Simulation summary

Q: What does PBEsol give for W2IrCo (Pmmm)?
A: The room-temperature resistivity is 10 μΩ-cm.

Task: estimate the PET-OMAD-S (machine-learned potential) result for trigonal ordered In<sub>0.5</sub>Ga<sub>0.5</sub>P<sub>0.5</sub>As<sub>0.5</sub> (P3m1) (biaxially strained by +1.6% in the (10-10) plane).
Answer: volume 25 Å³/atom